Computed values

r2SCAN+rVV10 predicts that SnSe(100) (Pnma) on top of orthorhombic CuSbS2(001) has a work of separation W_sep of 0.44 J/m2, a d_min (film–substrate) of 2.52 Å and an interfacial dipole energy of -0.41 eV.